Simulation summary

## Si3CGe2(11-20) slab (P3m1, no. 156), 5.4 Å thin film
DFT-LDA results
work function: 5.03 eV

## PtPdAuIn(110) slab (Pmm2, no. 25), 4.8 Å thin film
vdW-DF2 results
work function: 4.89 eV